We ran DFT-PBEsol on Pb2SnHf3O9 [P4/mmm] and found that its hole mass (harmonic mean over directions) is 0.453 m_e. We ran TASK on orthorhombic BaZn2O3 [No. 71] and found that its hole mass (harmonic mean over directions) is 0.974 m_e. We ran DFT (r2SCAN) on tetragonal ordered SrHf0.5Ti0.5O3 [No. 87] (+4.5% shear, axes [001] and [110]) (remark: doubtful) and found that its hole mass (harmonic mean over directions) is 1.762 m_e. When CO2 [Pa-3] (at 2 GPa) is calculated with HSE06+D3 (remark: doubtful), the hole mass (harmonic mean over directions) is 3.857 m_e. When monoclinic SrTi3O7 [No. 11] (uniaxial [100] strain of +2%) is calculated with DFT (r2SCAN), the hole mass (harmonic mean over directions) is 2.404 m_e, the energy relative to the unstrained cell is 2.111 meV/atom and the uniaxial stress, positive in tension is 2.930 GPa. We ran MS-B86bl on orthorhombic ordered CsMg0.5Cd0.5Sb0.75As0.25 [No. 42] (pressurized to 1.5 GPa) and found that its hole mass (harmonic mean over directions) is 0.400 m_e. When Ba2GaO3Br [P4/nmm] is calculated with optB88-vdW, the hole mass (harmonic mean over directions) is 1.748 m_e. When tetragonal RbLiHgSe2 [No. 119] is calculated with DFT-PBEsol, the hole mass (harmonic mean over directions) is 0.256 m_e. When monoclinic SnF4 [No. 15] (pressurized to 4 GPa) is calculated with PBEsol+D3 (remark: doubtful), the hole mass (harmonic mean over directions) is 2.487 m_e. We ran DFT-PBEsol on X2 phase Y2SiO5 (biaxially strained by +1% in the (010) plane) (remark: doubtful) and found that its hole mass (harmonic mean over directions) is 1.866 m_e. When Cd4ZnSeTe4 [R3m] is calculated with AM05, the hole mass (harmonic mean over directions) is 0.157 m_e. When C13H6F3I2N [P212121] (at 2 GPa) is calculated with r²SCAN+D3(BJ), the hole mass (harmonic mean over directions) is 1.386 m_e.